Ca6 Se8 Y1 in I4/mmm; rev-vdW-DF2; density of states within about 0.4 eV of the Fermi level: 0.399 states/eV per atom
C6 Nb1 Ta5 in P-3m1, V_C^0 (site 2 of 3), 48 atoms per supercell, pure elements as reference; SevenNet-0 (machine-learned potential); defect formation energy: 0.6 eV
Ba5 Ga1 Zn4(1 1 0) in P4/mmm, 5.6 Å thick; HSE12s (remark: doubtful: it includes the strain energy of another functional's geometry); surface energy: 0.4 J/m2
cubic SrSi2, Ge_Si, 1/16 substitution; LDA; calculated gap between filled and empty levels: 0.000 eV